First-principles data

When the splitting of the silicon model compound Si(OH)3-SiH2OH at the Si-Si bond by the HF2⁻ anion in water (associative attack at 1 molar etchant, with 3 more water molecules included explicitly) is calculated with ωB97M-V/SMD//B3LYP-D4 (remark: this method missed its lab check; the change with temperature is unreliable), the maximum Gibbs energy rise from the reactants or any minimum to a later transition state at 80 °C is 72.9 kJ mol⁻¹ and the per-bond log10 TST rate (rate in s⁻¹) for 1 M etchant at T = 80 °C is 2.1.

We ran r2SCAN on HSE06 geometries on the As-F pair (As_{Si}–F_{i}) in alpha-quartz silica (charge +1, spin 1/2, about C1 symmetry, nucleus: O with 2 Si at 1.60 to 1.62 Å, 4.06 Å from the atom with the most spin) (remark: in a test radical the isotropic part was over 25% off the all-electron value) and found that its isotropic hyperfine interaction with the oxygen-17 nucleus is -5.04 MHz and its electron–nuclear dipolar coupling constant T for ¹⁷O (A∥ = A_iso + 2T) is -5.24 MHz.

When the initial uptake of tetrakis(tert-butoxo)hafnium after the inhibitor acetic acid (100 Pa; a layer with a one-molecule gap in each cell wherever it stays) on bare Cu(111) versus amorphous Si3N4 with 4.3 NH2 and 4.3 NH per nm² (precursor at 10 Pa) is calculated with transition-state theory on optB88-vdW//r2SCAN+rVV10 (no better than guessing on published processes) (remark: r2SCAN+rVV10 missed its lab check on sticking probabilities; first steps on ideal surfaces, not a film's selectivity; one patch of a glass that a learned potential made; the slab has a lower form; this approach missed its lab check on selectivity; uptake on Cu(111) is rough), the log10 uptake rate on Cu(111) minus log10 uptake rate on Si3N4 at 150 °C is -0.6, the log10 uptake rate on Cu(111) minus log10 uptake rate on Si3N4 at 250 °C is -0.1 and the log10 uptake rate on Cu(111) minus log10 uptake rate on Si3N4 at 350 °C is 0.3.

When a carbon dangling bond with three silicon back bonds near the interface between SiO2 and the polar surfaces of 4H-SiC (1.0 Å into the 4H-SiC from interface 2, the C face, (000-1), of 4H-SiC against SiO2, Fermi level at the VBM of 4H-SiC, against H2 molecules) is calculated with r²SCAN (remark: one site in one model; not checked against measurements), the defect formation energy from the H-passivated site, charge state 0 is 2.08 eV and the defect formation energy from the H-passivated site, charge state -1 is 3.45 eV.

When a Ru atom (bonded to 8 C, and to 3 Ru of the surface) of intact adsorbed (benzene)(1,3-cyclohexadiene)ruthenium on clean Ru(0001) (surface coverage 0.99 nm⁻²) is calculated with r2SCAN+rVV10 (remark: partly dissociated, with a bond stretched by over 18%; at best metastable, as a reacted form is lower), the shortest Ru–C bond is 2.15 angstrom, the maximum Ru–C bond length is 2.53 angstrom, the shortest bond length Ru-Ru (to the surface) is 2.64 Å, the longest bond length Ru-Ru (to the surface) is 2.88 Å and the z − z(top heavy atom of the adsorbate-free surface) is 2.2 angstrom.

When an O atom (bonded to 1 In, 1 Ga and 1 Zn; 3.10 Å from the defect) at an O vacancy holding one H (charge -1; as H on metal; the missing O was bonded to 2 In and 1 Zn; nearest metals In at 1.8 Å, In at 1.8 Å, Zn at 2.0 Å, Ga at 3.0 Å and Ga at 3.4 Å) in amorphous InGaZnO4 cooled from the melt at 3 K/ps is calculated with r²SCAN (remark: not checked against measurements; a learned potential made the glass; metals trap two of the electrons, and in HSE06 such forms are almost never as stable as charge +1; without the cell's charged background, about 0.2 eV higher per unit of positive charge; with the core hole its sign may differ), the O 1s binding energy shift in the initial-state approximation, relative to the O mean in the pristine film is 0.00 eV and the defect-induced initial-state shift in the O 1s binding energy of the same atom is 0.04 eV.

We ran BEEF-vdW on rescaled rev-vdW-DF2 geometries on a substitutional Ni atom in the top layer of Pd(111) (remark: the same calculation in rev-vdW-DF2 missed its lab check on pure metals; magnetic, but relaxed without spin; reference state: magnetic, but relaxed without spin) and found that its segregation energy E_seg with respect to the same type of site at a depth of 4.5 Å (negative if this site is favoured) is 0.18 eV.

We ran RPBE on Cu at the fcc Al Σ5 (210)[001] symmetric tilt GB (one solute per 0.89 nm² of boundary area) (remark: the same calculation in r2SCAN missed its lab check) and found that its minimum segregation energy over all sites, relative to a substitutional site in bulk Al (negative if bound) is -0.47 eV.

When [Zr(OH)4(H2O)2](aq) + C2H4O3(aq) = [Zr(C2H2O3)(OH)2(H2O)3](aq) + H2O (ligand, in any protonation state: glycolate) is calculated with PBE0-D3(BJ)/SMD//B3LYP-D4 with no outer waters (remark: not checked against measurements, and ωB97M-V/SMD's mean absolute error on binding constants is 8.1 log units), the log K value for the reaction at 25 °C is 5.3.

We ran r2SCAN+rVV10 on lone cesium atom on a free-standing one-layer 1T-PtS2 membrane with one missing S atom in the top face (remark: not checked against measurements) and found that its activation energy for passing through the sheet from above, starting from the landing site is 6.65 eV and its through-layer migration barrier for an atom landing on the lower face, relative to its landing site is 6.35 eV.

When the reaction Hf(MeCp)2Me2 → Hf(MeCp)2Me* + Me* (Hf(MeCp)2Me2 = dimethylbis(methylcyclopentadienyl)hafnium) on clean Pt(111) (supercell area of 1.07 nm²) is calculated with r2SCAN+rVV10 (remark: its electronic state is in doubt), the dTS(Hf–C) of the bond cleaved in the reaction is 3.24 angstrom and the lower bound for the imaginary normal-mode frequency of the first-order saddle point is 362 1/cm.

When the reaction [C5H13O2Si]* + Hf(NMe2)4 → NMe2* + [C5H13O2Si]Hf(NMe2)3* (Hf(NMe2)4 = tetrakis(dimethylamido)hafnium) at a full inhibitor layer of trimethoxy(propyl)silane (bound by Si(nPr)(OMe)3 + H* → SiC5H13O2* + CH4O; 2.3 per nm²) on hydroxylated m-ZrO2(-111) slab carrying 4.5 bridging OH per nm² (supercell area of 1.33 nm²) is calculated with HSE06-D3(BJ)//r2SCAN+rVV10 (remark: not checked against measurements; from a constrained structure, not a true saddle), the ΔE‡ relative to the separated reactants is 3.29 eV and the transition-state energy relative to the adsorbed state is 4.05 eV.

When bilayer 1T-HfS2 with antiparallel AbC–CbA stacking order (under a normal load of 8 GPa, stacking sequence read from the bottom, uppercase = anion) is calculated with r2SCAN+rVV10 (remark: not checked against measurements), the enthalpy difference ΔH with respect to the AbC AcB stacking order is 311.48 meV per unit cell and the d_int (distance between the layers' facing atomic planes) is 2.977 angstrom.

We ran PBE0-D3(BJ)//ωB97X-D3(BJ) on dissociative attachment (e + MoI → Mo⁻ + I, gas phase) (remark: not checked against measurements; includes a large, rough spin-orbit shift) and found that its thermochemical threshold Eth(0 K) is 2.25 eV.

When the sixth transition state in the aqueous cleavage of the Si-N bond of Si(NH2)2F-NHSiH3 (a cluster model of silicon nitride) by H3PO4 with H3O⁺ (3 further explicit waters, etchant at 1 mol/L, its parts already together, associative path; at this point: Si-N breaks) is calculated with B3LYP-D4/C-PCM, the Si–N(leaving group) distance is 3.191 angstrom and the absolute value of the imaginary frequency is 70 1/cm.

We ran transition-state theory on r2SCAN+rVV10 on the etch step (*Si)2(*SiH)SiF + HF(g) + NH3(g) → (*Si)(*SiH)SiF2 + *SiH + NH3(g) (HF breaking the Si-Si back bond, with NH3 as the proton's relay) on Si(100)-(2×1):H with one H on each dimer atom (cell area 1.18 nm²) (remark: this method missed its lab check on barriers) and found that its common logarithm of the elementary-step rate constant in s⁻¹ at 25 °C, referenced to the adsorbed state is -0.3, its common logarithm of the elementary-step rate constant in s⁻¹ at 250 °C, referenced to the adsorbed state is 5.2 and its common logarithm of the elementary-step rate constant in s⁻¹ at 600 °C, referenced to the adsorbed state is 8.1.